Computed values

Cu<sub>2</sub>S<sub>2</sub>Se<sub>2</sub>SiZn (C2)
functional: HSE06+D3
cell volume per atom: 18.9 Å³/atom

La8Nb7VO32 (P2)
functional: r2SCAN+rVV10
volumetric mass density: 5.84 g/cm³
E<sub>compound</sub> − E<sub>competing</sub> phases: 4 meV/atom
E<sub>coh</sub> per atom: 7.14 eV atom⁻¹

tetragonal TbTi2Ga4 (I4/mmm, no. 139)
functional: DFT-PBEsol
volumetric mass density: 7.37 g/cm³
E<sub>compound</sub> − E<sub>competing</sub> phases: 16 meV/atom
D(E<sub>F</sub>): 0.77 per eV per atom

Al<sub>8</sub>Sr<sub>3</sub> (Immm)
functional: DFT-r2SCAN
formation enthalpy: -0.26 eV atom⁻¹

ordered CdSe<sub>0.25</sub>S<sub>0.75</sub> (Pmn2<sub>1</sub>)
functional: DFT-r2SCAN
bulk modulus B: 58 GPa

La5Ge5Si2 (Cmcm)
functional: DFT-r2SCAN
cell volume per atom: 25.0 Å³/atom

sodium hexahydroxyplatinate (Na<sub>2</sub>Pt(OH)<sub>6</sub>) (P-3)
functional: r2SCAN+rVV10
volumetric mass density: 4.37 g/cm³
E<sub>compound</sub> − E<sub>competing</sub> phases: -34 meV/atom
E<sub>coh</sub> per atom: 3.86 eV atom⁻¹

TiP-type AsHf
functional: the Boltzmann equation for a metal (r2SCAN, scaled by Ziman's formula, with PBEsol's spin-orbit correction)
electron-phonon resistivity at 77 K in the Ziman approximation: 8.42 μΩ·cm

monoclinic double perovskite DyO<sub>6</sub>Sr<sub>2</sub>Ta, gap: HSE06, wavelength: 470, thickness: 500
functional: r2SCAN with independent particles and HSE06's gap, where absorption reaches 1 per μm
remark: by direct transitions alone, 0.17 eV above the indirect gap
absorption onset (α = 1 μm⁻¹): 5.67 eV

SrGa2Se4 (Cccm)
functional: AMSET (on r2SCAN's bands)
electron mobility (μ<sub>e</sub>) in the PD: 56.6 cm² V⁻¹ s⁻¹
mobility μ<sub>p</sub> of holes in the photodiode material: 12.5 cm² V⁻¹ s⁻¹

(111) antiperovskite InNNi<sub>3</sub> surface, spin-paired calculation
functional: DFT-r2SCAN
surface energy γ: 1.47 J/m2

Mn<sub>3</sub>Ni<sub>2</sub>O<sub>8</sub> (C2/m)
functional: r2SCAN+U+rVV10
largest atomic magnetic moment: 2.58 μ_B
saturation magnetization: 0.46 T
energy of the lowest non-ferromagnetic order relative to the ferromagnetic state: -56 meV per magnetic atom

CsCl-type LaCd (Pm-3m)
functional: r2SCAN, for the best-conducting or the mean polarisation
remark: above a zero of ε1 at 0.76 eV that is too damped to count
lowest plasmon energy (best-conducting or mean polarization): 8.61 eV

ZrTe4 (P21/m)
functional: HSE06 with spin-orbit coupling
HSE06 band gap including spin–orbit coupling: 0.35 eV
signed inversion gap at the HSE06 level (positive if normal, negative if inverted): 0.43 eV
topological gap (HSE06): 0.00 eV

ordered In<sub>0.5</sub>Al<sub>0.5</sub>Sb (I-42d)
functional: strained cells' levels (r2SCAN, without spin-orbit coupling)
conduction-band deformation potential: 6.7 eV

Ag<sub>3</sub>LiO<sub>4</sub> (P-43n)
functional: DFT-r2SCAN
cell volume per atom: 12.1 Å³/atom